Computed values

bare α-Al2O3(0001), band of the rock of CH3 bonded to N (the 2nd highest in wavenumber of 3 such; one mode per cell) at the reacting site after the step SiMe3(NMe2) → SiMe3* + NMe2*, 1.4 nm² cell | DFT-PBEsol (remark: such values missed their lab check in r2SCAN+rVV10; the product may have lower forms) | harmonic vibrational frequency: 1109 1/cm
Ru(CH₃CH)(a) → Ru(a) + CH₃CH(a) on the (0001) face of ruthenium | optB88-vdW//rev-vdW-DF2 (remark: this method puts whole depositions too far uphill) | reaction energy E_rxn, non-interacting separate adsorbates: -0.12 eV
gas-phase dissociation BaMe2 → BaMe + CH3 | PBE0-D3(BJ)//ωB97X-D3(BJ) (remark: not checked against measurements) | bond strength (BDE, 0 K): 1.97 eV
isolated Pd⁰–Ta⁰ atom pair, lowest state identified, atoms colliding head-on, vs. initial relative kinetic energy | scalar-relativistic MP2 (remark: not checked against measurements; lacks spin-orbit coupling, which matters here) | classical turning point at 1 eV: 1.751 Å | classical turning point at 3 eV: 1.692 Å | classical turning point at 10 eV: 1.567 Å | classical turning point at 30 eV: 1.394 Å | classical turning point at 100 eV: 1.165 Å
hydroxylated m-ZrO₂(-111) slab carrying 4.5 bridging OH per nm², reaction C6H11O* + H2O → C6H12O + OH* at a full inhibitor layer of 3-hexyne (bound by hexyne + H* → C6H11*; 3.0 per nm²), 10 Pa gas pressure, 1.33 nm² cell | transition-state theory on rev-vdW-DF2//r²SCAN+rVV10 (remark: r2SCAN+rVV10 missed its lab check on layers' densities and losses; the top comes before the co-reactant splits) | Arrhenius activation energy at 250 °C, relative to the adsorbed state: 1.48 eV | log10 of the surface reaction rate constant relative to the adsorbed state, k in s⁻¹, T = 250 °C: -1.4 | decadic logarithm of the reverse reaction rate constant, k in s⁻¹, at 250 °C: 5.5 | decadic logarithm of the reaction probability per incident molecule at 250 °C: -8.5
carborundum (SiC) [P6₃mc, No. 186], interstitial sodium atom at a (0001) triple Shockley fault (3SSF) with (5,3) stacking, 4H structure, stacking in Zhdanov notation toward the Si-polar face, net charge +1, ΔE = E(site) − E(most stable bulk site on the polar fault's lower-energy side) | r²SCAN (VASP) (remark: not checked against measurements; uncertain by about 0.01 eV from the potential step across the fault) | site energy E_site for a position adjacent to 4 Si and 6 C, offset 4.7 Å from the middle of the fault toward the cation-polar face: 1.984 eV | defect site energy at a distance of 12.3 Å from the central plane of the fault in the anion-face direction (coordination: 4 C): 1.393 eV | site energy E_site for a position adjacent to 4 Si and 6 C, offset 12.3 Å from the middle of the fault toward the cation-polar face: 2.024 eV | defect site energy at a distance of 12.9 Å from the central plane of the fault in the anion-face direction (coordination: 4 Si, 6 C): 1.773 eV | site energy at 12.9 Å from the fault center toward the cation face, next to 4 C: 1.645 eV
the gas-phase ion-pair formation e⁻ + InH(OtBu) → In(OtBu)⁺ + H⁻ + e⁻ | CCSD(T)//ωB97X-D3(BJ) (remark: not checked against measurements) | thermochemical threshold at 0 K: 8.40 eV
zinc blende boron monophosphide [F-43m, No. 216], Si interstitial defect (Siᵢ), charge +2, defect conc. 1E20 cm-3, w/o free-carrier scattering | r²SCAN + T-matrix and Boltzmann transport (remark: this method missed its lab check on dopants that give free carriers) | lattice thermal conductivity κ_L at 300 K for a boundary mean free path of 20 nm: 25.4 W/m-K | lattice thermal conductivity κ_L at 300 K for a boundary mean free path of 100 nm: 54.0 W/m-K | lattice thermal conductivity κ_L at 300 K for a boundary mean free path of 1000 nm: 100 W/m-K
non-crystalline In–Ga–Zn oxide with [In]:[Ga]:[Zn] = 3:1:2, O atom (neighbours In at 2.05 Å (which has 5 O), In at 2.08 Å (5 O), In at 2.31 Å (6 O), In at 2.56 Å (6 O)), defect-free, melt-quenched sample 3, broadened by 1 eV, energy scale aligned to the experimental peak of ZnO | r²SCAN with a full core hole (remark: such values missed their lab check; a learned potential made the glass) | O K-edge onset energy (σ = 0.25 Mb): 531.49 eV | centroid energy of the O K-edge absorption spectrum between 528 and 548 eV: 538.23 eV | energy of the 1st of 3 peaks in the oxygen K-edge X-ray absorption spectrum: 533.1 eV | O K-edge NEXAFS peak energy (2nd peak out of 3): 537.0 eV | energy of the 3rd of 3 peaks in the O K-edge XAS spectrum: 545.2 eV
gaseous W(CO)4(NCMe), name: (acetonitrile)tetracarbonyltungsten | ωB97X-D3(BJ) | zero-point vibrational energy (ZPVE): 2.196 eV
Al(CH₃)Cl dissociation into AlCl and CH₃ on the Al-terminated (110) surface of γ-TiAl | optB88-vdW//rev-vdW-DF2 (remark: this method puts whole depositions too far uphill) | reaction energy E_rxn, non-interacting separate adsorbates: 0.37 eV
N_O defect in a-In-Ga-Zn-O with a cation ratio of In:Ga:Zn = 4:2:3, fourfold O site in the pristine host with Zn at 2.08 Å and In at 2.11, 2.18 and 2.21 Å, E_F = E_C, ½N₂ and ½O₂ as references | DD-PBE0 (remark: a learned potential made the glass; not checked against measurements, and a related check on crystals missed; one site in one model) | formation energy at charge +1: 6.20 eV | formation energy at charge -1: 3.96 eV
aluminium nitride (AlN), B-on-N substitution (B_N), defect charge -2, conc. 1E20 cm-3, w/o free-carrier scattering, directional avg. | PBEsol (partly with r²SCAN force constants) + T-matrix and Boltzmann transport (remark: the same calculation in r2SCAN missed its lab check on dopants that give free carriers; the defect's scattering is probably a little low; the change in the bonds probably reaches beyond the atoms calculated) | reduction in lattice thermal conductivity at 300 K: 48 % | defect contribution to the thermal resistivity at 300 K: 3.0 m K/kW
the gas-phase dissociative electron attachment e⁻ + SiH(NiPr2) → SiH + NiPr2⁻ | r²SCAN-D4//ωB97X-D3(BJ) (remark: not checked against measurements) | thermochemical threshold at 0 K: 3.14 eV
non-crystalline In–Ga–Zn oxide with [In]:[Ga]:[Zn] = 2:1:1, O atom (bonded to 1 In, 1 Ga and 1 Zn; 3.99 Å from the defect) at interstitial H (charge +1; as a hydroxyl; nearest metals Zn at 2.6 Å, In at 2.6 Å, In at 2.6 Å, Zn at 3.0 Å and Ga at 3.0 Å) | DFT (r2SCAN) (remark: such values missed their lab check; a learned potential made the glass) | ¹⁷O quadrupole coupling C_Q (eQV_zz/h): 3.97 MHz | quadrupole asymmetry parameter η: 0.67
Fe_4 cluster on monolayer WSe₂, no chemical reaction with the support | rev-vdW-DF2 (remark: the same calculation in r2SCAN+rVV10 missed its lab check; the flat form isn't level) | energy of the heaped or upright form less the flat-lying form: -0.67 eV
non-crystalline In–Ga–Zn oxide with [In]:[Ga]:[Zn] = 4:1:1, In atom (bonded to 6 O; to 5 O without the defect; 3.06 Å from the defect) at interstitial H (charge -1; as a hydroxyl; nearest metals In at 2.4 Å, Zn at 2.6 Å, In at 2.8 Å, In at 2.8 Å and In at 3.1 Å) | HSE06 on r²SCAN geometries (remark: such values missed their lab check, which had only other elements; a learned potential made the glass; metals trap two of the electrons, and in HSE06 such forms are almost never as stable as charge +1; includes a lasting rearrangement of the glass) | ¹¹⁵In quadrupole coupling C_Q (eQV_zz/h): 204 MHz
zirconium (Zr) [P6₃/mmc, No. 194], Niᵢ migration | optB86b-vdW on r²SCAN geometries (remark: not checked against measurements) | dissolution energy of Ni at the rate-limiting saddle point (reference: bulk nickel): 0.93 eV
sublimation of W₂(O₂CCF₃)₄, molecules joined by long bonds, space group P-1, 1 formula unit per primitive cell, hypothetical packing copied from the Mo analogue | rev-vdW-DF2 (remark: this method missed its lab check on differences between like compounds; this functional's sublimation energies depend on the pseudopotentials) | static sublimation energy without vibrational contributions: 127.4 kJ mol⁻¹ | molar sublimation enthalpy Δ_subH_m(298 K): 120.6 kJ mol⁻¹ | crystal dissociation energy into unrelaxed monomers: 134.4 kJ mol⁻¹ | conformational energy change from the in-crystal to the relaxed gas-phase geometry: -7.1 kJ mol⁻¹
CCHCH₂CCCH₂CH₂CO/Ir(211) adsorption system | rev-vdW-DF2 (remark: this method missed its lab check) | formation energy referenced to gas-phase CH₄, H₂O and H₂: 6.42 eV
niobium trialuminide (NbAl₃) [I4/mmm, No. 139], O interstitial defect (Oᵢ), at 1 bar O₂, assuming no compound formation | r²SCAN+rVV10 on rescaled r²SCAN geometries (remark: not checked against measurements; beyond the dilute limit, so only a formal value) | log10 of the oxygen solubility (atoms per host atom) at 100 °C: 17.9 | log10 of the oxygen solubility (atoms per host atom) at 400 °C: 7.9 | log10 of the oxygen solubility (atoms per host atom) at 800 °C: 3.3
distrontium nitride (Sr₂N) [R-3m, No. 166], r2SCAN-optimized geometry | HSE06 + Boltzmann transport with a constant relaxation time (remark: the same calculation in r2SCAN missed its lab check on Hall coefficients for a constant mean free path; without dispersion, so weakly bound layers or chains may lie too far apart; so anisotropic that a polycrystal's value can lie far from the mean) | ordinary Hall effect (OHE) coefficient in a weak a-axis magnetic field at 295 K (negative for electrons): -7.74 ×10⁻¹⁰ m³/C | 295 K low-field ordinary Hall coefficient (B along c, electrons negative, holes positive): -5.75 ×10⁻¹⁰ m³/C | low-field ordinary Hall constant at 295 K, averaged over field directions (positive if hole-like): -7.08 ×10⁻¹⁰ m³/C
gas-phase dissociative electron attachment e⁻ + WPhF5 → WPhF4⁻ + F | ωB97M-V//ωB97X-D3(BJ) (remark: not checked against measurements) | thermochemical threshold at 0 K: 1.82 eV
polar orthorhombic (Pca21) ZrO₂ with Tb on 6.25% of the cation sites and compensating vacancies on 1.56% of the O sites, stress-free, one Zr₃₀Tb₂O₆₃ SQS, monodomain, 1 = long axis, 3 = polarization direction with fluorite as the nonpolar reference | DFT (LDA) (remark: not checked against measurements) | piezoelectric strain coefficient d33: -3.0 pm/V | piezoelectric strain coefficient d31: 3.2 pm/V | piezoelectric strain coefficient d32: -4.3 pm/V | piezoelectric strain coefficient d15: 0.9 pm/V | piezoelectric strain coefficient d24: 12.5 pm/V | d33,f piezo coefficient of a clamped thin film (c-axis direction): -3.43 pm/V
methylated a-SiO₂ representing SiOCH, with surface densities of 2.8 nm⁻² for Si-CH₃ and 1.4 nm⁻² for OH, reaction O-H* + RuCp2 → O-Ru(C5H5)* + CpH (RuCp2 = bis(cyclopentadienyl)ruthenium) at a full inhibitor layer of (dimethylamino)trimethylsilane (bound by SiMe3(NMe2) + H* → SiC3H9* + C2H7N; 0.7 per nm²), supercell area of 1.45 nm² | HSE06-D3(BJ)//r²SCAN+rVV10 (remark: not checked against measurements; one patch of a glass that a learned potential made; the slab may have a lower form) | E_TS − E(separated reactants): 2.06 eV | energy barrier with respect to the adsorbed state: 2.77 eV | increase in TS energy caused by the inhibitor, relative to the uninhibited surface, each at its best site: 0.60 eV | energy change of reaction from isolated reactants to adsorbed products: 1.27 eV | ΔE, separated reactants → separated products: 2.60 eV
an antiparallel bilayer of CdI2-type PbCl2 on InSe in AbbA CbA stacking, sites lettered from the bottom, anions in capitals, strained to a common lattice | DFT (LDA) (remark: not checked against measurements) | vacuum-aligned VBM (upper-side vacuum): -5.942 eV | E_C − E_vac,top: -4.611 eV
pseudomorphic Pd film on the bare TiN(100) surface, 2 ML | r²SCAN+rVV10 | electron work function: 5.15 eV | min. distance, first deposited layer to substrate nitrogen atoms: 2.07 Å | atoms-in-molecules (AIM) charge per atom of the first layer: -0.14 e | absolute Hirshfeld spin moment per atom of the top layer: 0.00 μ_B | top-layer d-band centroid relative to the Fermi energy: -1.36 eV
the gas-phase reaction CH3CH2OH + Si(O)(OSiH3)2 → Si(OH)(OSiH3)2(OCH2CH3), second reactant: a molecular model of a silanone, which is an Si=O; surface modeled: silica | ωB97X-D3(BJ) | ΔS_r(T = 298 K, P = 1 bar): -160.4 J/(mol K) | change in zero-point energy on reaction: 6.1 kJ mol⁻¹
O-doped Σ9 (221)[1-10] symmetric tilt grain boundary of fcc Cu, ground-state solute position, one solute per 0.77 nm² of boundary | DFT (r2SCAN) | distance between the oxygen solute and its closest copper neighbor: 2.01 Å | Bader charge of the oxygen solute: -1.11 e | Voronoi polyhedral volume of the O solute atom: 9.0 Å^3
monoclinic hafnium(IV) oxide [P2₁/c, No. 14], complex of a F-on-O substitution and an Al-on-Hf substitution (F_O–Al_Hf), charge 0, on the O site with 3 Hf at 2.04 to 2.14 Å, atom: Al with 5 O at 1.84 to 2.02 Å and 1 F at 2.36 Å, part of the defect | r²SCAN ΔSCF (remark: such values missed their lab check, which had only other elements) | Al 2p core-level shift with respect to Al_Hf in the -1 charge state: 0.32 eV | initial-state term of ΔE_B(Al 2p) (reference: Al on the Hf site, defect charge -1): 0.27 eV | final-state screening term in ΔE_B(Al 2p) relative to Al_Hf(q = -1): 0.05 eV
gaseous Ga(MeCp)⁺, doublet, cation of: (methylcyclopentadienyl)gallium | ωB97X-D3(BJ) | shortest distance from the central gallium atom to a ligand carbon atom: 2.699 Å | max. central atom-ligand distance d(Ga-C): 2.731 Å
adsorbate-free β-Si₃N₄(0001), Si atom (in C3H8Si; bonded to 3 C, and to N of the surface) of reacted SiMe3Cl (split into C3H8Si (on N and Si), H (on N) and Cl (on Si)), θ = 0.67 nm⁻² | HSE06 ΔSCF on r²SCAN+rVV10 geometries (remark: its lab check passed, but had no case like this; the surface is metastable, as it has a lower form; other products may be lower) | Si 2p3/2 core-level binding energy (CLBE, from the surface's pre-adsorption vacuum level, aligned to one measured peak): 106.13 eV | ΔE_B(Si 2p3/2) relative to the substrate line: -0.68 eV